Calculations on the reaction Si-Si + H2 → Si-H + H-Si of one molecule with one Si-Si bond in amorphous SiO_x (x = 1.5) in a supercell of composition Si₄₄O₆₆ (at one 2.41 Å bond picked as typical, with the attacked Si bonded to 4 Si, and the leaving Si to 2 O and 2 Si at angles of 102°, 110° and 118° to the bond, with the molecule beside it, before it reacts) with r2SCAN+rVV10 (remark: the glass is a bond-switching model) yield a Si(attacked)–Si(leaving) distance of 2.40 angstrom, a d(Si–H) between the attacked atom and the attacking atom from the molecule of 4.23 angstrom, a distance of the transferred hydrogen from the incoming molecule's attacking hydrogen of 0.75 angstrom and a separation between the departing silicon and the hydrogen being transferred of 4.79 angstrom.